A (112̄0) slab of CdZn₃S₂Te₂ (P3m1) (4.1 Å film) was studied in LDA (remark: doubtful: it includes the strain energy of another functional's geometry), where its E_surf equals 0.4 J m-2.

MgAgInSe₃ (Cm) was studied in HSE06, where its lattice constant a equals 14.15 Å, its b-axis length equals 4.252 Å, its unit-cell parameter c equals 6.088 Å, its theoretical density equals 4.856 g/cm3, its mean NN distance equals 2.576 Å and its lattice angle β of the conventional cell equals 115.3 °.

A neutral N vacancy (site 1 of 4) in Hf4CN3 (C2/m) (48-atom cell, from the pure elements) was studied in r2SCAN (remark: doubtful), where its defect formation energy equals 3.5 eV.

A (001) slab of MoNi₃ (Pmmn) (8.8 Å film) was studied in HSE06, where its work function Φ equals 4.4 eV.

SrNi₂Sb₂ (P4/nmm) was studied in r2SCAN, where its near-Fermi-level density of states (DOS, window half-width ≈ 0.2 eV) equals 0.599 states/eV per atom.

Zr₂HfNbSi₄Bi₄ (I4mm) was studied in PBEsol, where its volume per atom equals 20 Å³/atom.

A sheet of WSnS2Se2 (Cm) (1 layer) was studied in r2SCAN-L, where its near-Fermi-level density of states (DOS, window half-width ≈ 0.2 eV) equals 0.316 states/eV per atom.

Within HSE06, SrNi₃O₄ (Pm3̄n) (remark: doubtful: it includes the strain energy of another functional's geometry) is found to have a formation energy of -1.5 eV atom⁻¹.

Within r2SCAN, BaTiV2O8 (C2/m) (remark: without LO-TO splitting) is found to have a maximum zone-center phonon frequency (no LO-TO splitting) of 964 1/cm.

Within PBEsol+DMFT, substitutional Mn on the Sc site (Mn(Sc)) (next to 3 In, 3 Sb and 2 Sc) in Sc₁₀In₃Sb₃ (P6̄2m) (1 in 20) is found to have a largest local d moment surviving at long times in the paramagnet of 3.363 μB and a maximum equal-time d-shell moment of 3.553 μB.

HHgOF (Pmn2₁) was studied in r2SCAN, where its G_Hill equals 11.34 GPa, its polycrystalline Young's modulus (Hill) equals 32.50 GPa, its Poisson's ratio ν_H in the Hill approximation equals 0.433, its polycrystalline longitudinal elastic wave velocity v_l equals 3.492 km/s, its transverse sound velocity v_t of the polycrystalline aggregate equals 1.202 km/s and its elastic-constant Debye temperature T_D equals 175.3 K.

A (101) slab of SrSc₄Zn₅ (P4/mmm) (10.0 Å film) was studied in PBEsol, where its work function Φ equals 3.4 eV.

Within PBEsol, a neutral Mn antisite on the Cl site (Mn(Cl)) in bis(hydrazine)manganese(II) chloride (C2/m) (30-atom cell, from the pure elements) is found to have a defect formation energy of 7.1 eV.

RhAg8 (I4/mmm) was studied in PET-OMat-S (machine-learned potential), where its elastic stiffness coefficient c44 equals 40.02 GPa, its maximum phonon frequency at Γ (simulation cell) equals 150.0 1/cm, its Poisson's ratio ν_H in the Hill approximation equals 0.368, its polycrystalline longitudinal elastic wave velocity v_l equals 3.547 km/s, its transverse sound velocity v_t of the polycrystalline aggregate equals 1.622 km/s and its elastic-constant Debye temperature T_D equals 210.3 K.

A (100) slab of Ga₄GeSb₂Te (I4̄2m) (15.1 Å film) was studied in N12, where its electron affinity (EA) equals 3.6 eV.

Sr4Ga2SiGeN2 (Pm) was studied in r2SCAN (remark: doubtful: the gap is so narrow that the bands may be inverted), where its harmonic mean of the directional hole effective masses equals 0.218 mₑ.

Ca₂SnS₄ (Ama2) was studied in vdW-DF3-opt2, where its calculated largest gap near E_F equals 2.470 eV and its calculated E_LUMO − E_HOMO equals 2.470 eV. In experiments on Ca2SnS4 (orthorhombic), the band gap is 2.32 eV.

The (10-10) surface of ScRuIn (P-62m) (4.4 Å film) was studied in r2SCAN, where its E_surf equals 1.3 J m-2.

Within HSE06, Ga substituting for Ge in Mn2Ge (P63/mmc) (1 in 12) (remark: doubtful: it includes the strain energy of another functional's geometry) is found to have a substitutional energy of -0.3 eV.

The (0001) surface of PdAu12In6 (R-3) (8.0 Å film) was studied in PBEsol (remark: doubtful), where its near-Fermi-level density of states (DOS, window half-width ≈ 0.2 eV) equals 0.276 states/eV per atom.

Neutral interstitial Ta (Taᵢ) in lutetium tantalate (P2₁/c) (48-atom cell, from the pure elements) was studied in HSE06, where its defect formation energy equals 5.4 eV.

Within r2SCAN, substitutional Fe on the Cu site (Fe(Cu)) in 3R-ScCuO₂ (1 in 7) is found to have a lattice constant a of 3.217 Å, a unit-cell parameter c of 17.05 Å, a doped-site bond distance d_avg, averaged over the 2 nearest neighbours of 1.832 Å and a relative change in mean atomic volume of 0.206 %.

SrCu₃Si₂ (P6₃/mmc) was studied in HISS, where its near-Fermi-level density of states (DOS, window half-width ≈ 0.4 eV) equals 0.326 states/eV per atom.

Within HSE06, a (100) slab of SrTiNiAs₂ (I4̄m2) (5.9 Å film) (remark: doubtful) is found to have a spin polarisation of the electronic states near the Fermi level of -52.22 %.